Computed values

Y₄Pd₃Cu in Pmm2 / DFT-LDA / N(E) within ~0.4 eV of E_F: 0.685 states/eV per atom
LiTl2GaF6 in P-3m1, (11-20) surface, 8.8 Å film / HSE / E_surf: 0.07 J/m²
hexagonal strontium nickelate / r²SCAN / electron band mass: 1.37 mₑ
Cd3Zn2S3Te2 in I-4m2, neutral Cd vacancy (next to 4 S), 30-atom cell / r²SCAN / avg. 1NN radial relaxation around the defect (+ outward, − inward): -0.069 Å / displacement d_max of the most displaced host atom: 0.225 Å
HfFe₆Sn₆ in P6/mmm, (101̄1)-oriented surface, 4.1 Å thick film / r²SCAN (remark: not the ground state) / N(E) within ~0.2 eV of E_F: 0.389 states/eV per atom / electron spin polarization in an energy window around E_F: -5.10 % / largest local magnetic moment (spin contribution): 2.994 μ_B
SrMg2Rh2 in P4/mbm / WC / N(E) within ~0.2 eV of E_F: 0.347 states/eV per atom
Ag₂CuIn₄ in C2/m, (110)-oriented surface, 8.1 Å thick film / r²SCAN / mean nearest-neighbor separation: 2.696 Å / z_max − z_min of the slab's atomic positions: 7.217 Å / minimum distance between any two atoms: 2.659 Å
BeCd4SeS4 in P1 / PET-OMAD-S+D3(BJ) (machine-learned potential) / volume per atom: 22.0 Å³ per atom
Ca2La2Ru in P4/mmm / r²SCAN / a-axis length: 5.459 Å / lattice parameter c: 5.996 Å
TaW3S7Te in P3m1, Se substituting for S (site 3 of 7), 1 in 28 / rev-vdW-DF2 / N(E) within ~0.4 eV of E_F: 0.216 states/eV per atom
Cs2NaVO4 in P21/m, neutral Cs vacancy (7-fold site), 32-atom cell, from the pure elements / HSE (remark: doubtful: it includes the strain energy of another functional's geometry) / ΔE_f: 4.85 eV
MgZrTa₂O₈ in P2, neutral H at an interstitial site (Hᵢ), 24-atom cell, chemical potentials of the pure elements / r²SCAN+D3(BJ) / ΔE_f: 1.95 eV
SrCuAsF in P4/nmm, (100)-oriented surface, 10.2 Å thick film / HSE / workfunction: 3.62 eV
KCN in Cc, (010) surface, 4.4 Å film / r²SCAN / electron affinity: 0.86 eV
La2Fe3 in P-3m1, (10-10) surface, 7.0 Å film / r²SCAN (remark: doubtful: it includes the strain energy of another functional's geometry) / E_surf: 1.37 J/m²
SrYSe₂F in P4/nmm, (100)-oriented surface, 8.1 Å thick film / r²SCAN+D3(BJ)-ATM / valence band maximum below the vacuum level: 4.62 eV
KNaZnO₂ in C2/c, (001)-oriented surface, 8.9 Å thick film / r²SCAN / valence band maximum below the vacuum level: 3.79 eV
MgSc₄Al₅ in P4/mmm, (101)-oriented surface, 9.3 Å thick film / GGA-PBEsol / N(E) within ~0.2 eV of E_F: 0.899 states/eV per atom
AgSn₂Bi in P2₁/m / PET-OMAD-S (machine-learned potential) / volume per atom: 25.0 Å³ per atom
In2Al2GaAs4Sb in Imm2 / HSE / E_form: -0.43 eV atom⁻¹
CdZnSeTe in Cc, (010)-oriented surface, 8.6 Å thick film / HISS / calculated E_g^dir: 2.752 eV
MgInSnBi, (110)-oriented film, thickness ≈ 7 Å, indices referred to the ordered cell, Tl substituted for the outermost In / vdW-DF3-opt1 (remark: doubtful) / N(E) within ~0.2 eV of E_F: 0.517 states/eV per atom
Sr2In4O7N in P1, close pair / rev-vdW-DF2 / net spin magnetization integrated over the cell: 2 μ_B / largest local magnetic moment (spin contribution): 0.566 μ_B
Sr₃Nb₄O₁₂ in Im3̄, neutral Sr-on-Nb antisite (SrNb), 38-atom cell, chemical potentials of the pure elements / HSE (remark: doubtful: it includes the strain energy of another functional's geometry) / ΔE_f: 0.72 eV
high-temperature tetragonal niobium oxide phosphate, Sn atom occupying a Nb lattice site (SnNb), 1 of 4 replaced / DFT-LDA (remark: doubtful: it includes the strain energy of another functional's geometry) / energy of substitution: 6.67 eV
Ti₄Ni₂P₃ in Amm2, (010)-oriented surface, 5.4 Å thick film / HSE / workfunction: 3.53 eV
BaAg₂SnTe₃Se in P1 / GGA-PBEsol / E_form: -0.56 eV atom⁻¹
Hf₂CSe in R3m / r²SCAN+SOC / N(E) within ~0.2 eV of E_F: 0.114 states/eV per atom
Sc5HfZn6 in Cmmm, (010) surface, 14.0 Å film / r²SCAN / N(E) within ~0.2 eV of E_F: 0.988 states/eV per atom
IrGa₂ in P6̄2m, In atom occupying a Ga lattice site (InGa) (12-fold site), 1 of 18 replaced / optB86b-vdW (remark: doubtful: it includes the strain energy of another functional's geometry) / energy of substitution: 0.94 eV
Na₃Ba₃AsSb₂ in P6̄2m, (101̄0)-oriented surface, 14.4 Å thick film / HSE / E_surf: 0.59 J/m²
ScAs₃S₆ in P2₁/m, Si atom occupying an As lattice site (SiAs) (site 3 of 3), 1 of 12 replaced / rVV10 / net spin magnetization integrated over the cell: 1 μ_B / largest local magnetic moment (spin contribution): 0.179 μ_B